- amorphous SiO2 with 4.1 OH per nm², H2O adsorbed on a full inhibitor layer of octylphosphonic acid (bound by OctPO3H2 + OH* → PC8H18O3* + H2O; 4.1 per nm²), 1.45 nm² cell, gas at 10 Pa: transition-state theory on ωB97M-V//r²SCAN+rVV10 (remark: r2SCAN+rVV10 missed its lab check on layers' densities and losses; one patch of a glass that a learned potential made; the reference surface relaxed to a lower form; the slab has a lower form) log10 of the equilibrium fractional coverage by the intact molecule, ignoring reactions (250 °C) -5.2
- a-HfO2 with an OH site density of 6.7 sites/nm², reaction O-H* + Hf(OiPr)4 → O-Hf(OiPr)3* + iPrOH (Hf(OiPr)4 = tetraisopropoxohafnium) at a full inhibitor layer of bis(dimethylamino)dimethylsilane (bound by SiMe2(NMe2)2 + H* → SiC4H12N* + C2H7N; 1.7 per nm²), less one molecule per cell,, 1.19 nm² cell, gas at 10 Pa: transition-state theory on r²SCAN+rVV10 (remark: not checked against measurements; crowded by its periodic images; one patch of a glass that a learned potential made; with estimated vibrations) Arrhenius activation energy of the reaction from the adsorbed state (250 °C) 0.31 eV, log10 of the prefactor of the reaction from the adsorbed state in s⁻¹ (250 °C) 13.1, log10 of the rate constant of the reaction from the adsorbed state in s⁻¹ (250 °C) 10.1